Calculated properties

r2SCAN gives zirconium incorporated on the hafnium sublattice in Al1 Hf1 Pt1 (space group P-62c) (1 in 12) a density of states within about 0.4 eV of the Fermi level of 0.367 states/eV per atom.
rev-vdW-DF2 predicts that a neutral Si interstitial in Sn3Ge3Si (space group Imm2) (28-atom cell) has a density of states within about 0.4 eV of the Fermi level of 0.198 states/eV per atom.
HSE06 predicts that calcium incorporated on the lanthanum sublattice in La4 Sn3 (space group I-43d) (6.25% Ca) (remark: doubtful) has a density of states within about 0.4 eV of the Fermi level of 0.395 states/eV per atom.
HSE03 gives Mo1 Ni14 V1 (space group Imm2) a density of states within about 0.4 eV of the Fermi level of 0.804 states/eV per atom.
r²SCAN+SOC gives tellurium incorporated on the phosphorus sublattice (4-fold site) in La1 P2 Rh2 (space group Fmmm) (1 in 12) a density of states within about 0.4 eV of the Fermi level of 0.425 states/eV per atom.
vdW-DF2 predicts that a neutral vacant vanadium site (site 3 of 4) in Ru1 V15 (space group Pm-3m) (32-atom cell) has a density of states within about 0.4 eV of the Fermi level of 1.403 states/eV per atom.
r²SCAN+SOC gives C4 Ta3 Zr5 (space group Cm) a density of states within about 0.4 eV of the Fermi level of 0.540 states/eV per atom.
TPSS gives tungsten incorporated on the titanium sublattice (site 3 of 3) in Pd1 Ti5 (space group Cmmm) (10% W) a density of states within about 0.4 eV of the Fermi level of 1.225 states/eV per atom.
HSE06 predicts that neutral interstitial strontium in Cu1 Pt1 Sr1 Zn1 (space group R3m) (32-atom cell) has a density of states within about 0.4 eV of the Fermi level of 0.323 states/eV per atom.
HSE06 gives Bi1 La6 Se5 (space group C2/m) a density of states within about 0.4 eV of the Fermi level of 0.438 states/eV per atom.
HSE06 predicts that a neutral vacant hafnium site in C1 Hf2 In1 Zr1 (space group P4/mmm) (30-atom cell) has a density of states within about 0.4 eV of the Fermi level of 0.390 states/eV per atom.
vdW-DF2 predicts that Cl substituting for O in CaCu6O8 (space group Fm-3m) (1 in 32) has a density of states within about 0.4 eV of the Fermi level of 0.522 states/eV per atom.
r²SCAN+SOC predicts that Hf1 Nb6 Ta1 (space group Amm2) has a density of states within about 0.4 eV of the Fermi level of 1.332 states/eV per atom.
r2SCAN predicts that Nb substituting for Ti in TiRh3In2 (space group P4/mmm) (1 in 4) has a density of states within about 0.4 eV of the Fermi level of 0.581 states/eV per atom.
r2SCAN gives tin incorporated on the germanium sublattice in Ge1 La1 Mn1 (space group P4/nmm) (1 in 8) a density of states within about 0.4 eV of the Fermi level of 0.590 states/eV per atom, a spin polarisation near the Fermi level of -45.47 %, a net spin moment of the cell of 30.78 μB and a largest spin moment on one atom of 4.053 μB.
r²SCAN+rVV10 predicts that indium incorporated on the zinc sublattice (site 2 of 3) in Al1 Sn3 Sr2 Zn4 (space group C222) (1 in 12) has a density of states within about 0.4 eV of the Fermi level of 0.217 states/eV per atom.
r2SCAN gives selenium incorporated on the tellurium sublattice (7-fold site) in Au2 Cu1 Te4 (space group C2/m) (1 in 16) a density of states within about 0.4 eV of the Fermi level of 0.463 states/eV per atom.
HSEsol gives a neutral hydrogen interstitial in Co1 P1 Ta4 (space group P4/mcc) (24-atom cell) a density of states within about 0.4 eV of the Fermi level of 0.427 states/eV per atom.
PBEsol gives ZrIr2Pd (space group P4/mmm) a density of states within about 0.4 eV of the Fermi level of 0.675 states/eV per atom.
PBEsol predicts that titanium incorporated on the vanadium sublattice in Ni1 Pt1 Ru1 V1 (space group Pmmm) (1 in 8) has a density of states within about 0.4 eV of the Fermi level of 0.902 states/eV per atom.
r²SCAN-L gives Ag (space group Im-3m) a density of states within about 0.4 eV of the Fermi level of 0.277 states/eV per atom.
optPBE-vdW predicts that ordered Hf0.2Ti0.8Te2 (space group P-3m1) has a density of states within about 0.4 eV of the Fermi level of 0.516 states/eV per atom.
HSE06 predicts that nickel incorporated on the gold sublattice (site 1 of 3) in Au4 Ge3 Mg1 Sr2 (space group P-4m2) (1 in 16) has a density of states within about 0.4 eV of the Fermi level of 0.342 states/eV per atom.
r2SCAN gives Ag1 Ba2 Cu1 (space group P-1) a density of states within about 0.4 eV of the Fermi level of 0.713 states/eV per atom.
vdW-DF-cx gives antimony incorporated on the scandium sublattice in N2 Sc1 Zr1 (space group P4/mmm) (1 in 8) a density of states within about 0.4 eV of the Fermi level of 0.230 states/eV per atom.
r2SCAN predicts that a neutral vacant bromine site in Br6 Mn1 Rb1 V1 (space group P312) (27-atom cell) (remark: doubtful: the cells may be in different spin or electronic states, so their differences needn't come from the stated change) has a density of states within about 0.4 eV of the Fermi level of 0.210 states/eV per atom.
optB86b-vdW predicts that ordered Ga0.5Al0.5As (space group Cm) has a density of states within about 0.4 eV of the Fermi level of 0.387 states/eV per atom.
LDA gives a freestanding sheet of Hf1 S1 Te1 a density of states within about 0.4 eV of the Fermi level of 0.180 states/eV per atom.
HISS gives a neutral vacant nitrogen site (site 1 of 3) in C1 N6 Ti7 (space group C2/m) (42-atom cell) a density of states within about 0.4 eV of the Fermi level of 0.303 states/eV per atom.
PBEsol gives Ca1 Cu2 Sr2 (space group P4/mbm) a density of states within about 0.4 eV of the Fermi level of 0.632 states/eV per atom.
r2SCAN predicts that Zn substituting for Ni (14-fold site) in Ni3B (space group Cmcm) (1 in 18) has a density of states within about 0.4 eV of the Fermi level of 0.729 states/eV per atom.
PBEsol predicts that Ga2 Pd1 Pt1 Zr2 (space group Amm2) has a density of states within about 0.4 eV of the Fermi level of 0.558 states/eV per atom.